Computed values

At the DFT (PBE) level, RbLiTa₂O₆ (Amm2, No. 38) shows a maximum first-shell bond length around lithium of 1.944 Å.
According to DFT (PBEsol), wurtz-stannite Li₂CdSnS₄ (under biaxial strain of +3.6% in the (001) plane) has a maximum first-shell bond length around lithium of 2.526 Å and a relative change in the (001) interplanar spacing of -2.704 %.